Simulation summary

formula; symmetry; functional; volume [Å³ per atom]
KLiZn3O4; Cm, #8; MACE-MPA-0+D3(BJ) (machine-learned potential); 13
Ti3C2N; Immm, #71; GFN1-xTB (tight binding); 10